1. Ga2PdLi in Fm-3m, no. 225: AM05 density of states within about 0.4 eV of the Fermi level 0.250 states/eV per atom
2. ZrPtSi in F-43m, (110) surface, 4.3 Å film: PBE work function 3.77 eV
3. Cu2Ni in C2/m, no. 12: LDA density of states within about 0.2 eV of the Fermi level 0.723 states/eV per atom
4. (010) B27 TiSi surface, 7.3 Å thick layer: LDA density of states within about 0.2 eV of the Fermi level 0.698 states/eV per atom